First-principles data

## Sr$_{2}$MnO$_{3}$Cl (100) (P4/nmm, tetragonal), slab thickness = 5.8 Å
HSE06 results
remark: doubtful: it includes the strain energy of another functional's geometry
γ$_{surf}$: 0.84 J m-2

## BeZn$_{6}$S$_{4}$Te$_{3}$ (Cm, monoclinic)
r2SCAN results
cell parameter a: 28.39 Å
unit-cell parameter b: 3.992 Å
lattice constant c: 5.618 Å

## Ta$_{4}$Re$_{3}$Ir (Pmmm, orthorhombic)
LDA results
density of states N(E) averaged over approximately E$_{F}$ ± 0.4 eV: 0.628 states/eV per atom

## tetragonal strontium hafnate (I4/mcm, tetragonal), Cd$_{\mathrm{Sr}}$ defect, 1 out of 8
HSE06 results
remark: doubtful: the cell's symmetry or starting geometry may have kept it from a lower structure
calculated E$_{gap}$ (HOMO-LUMO): 5.091 eV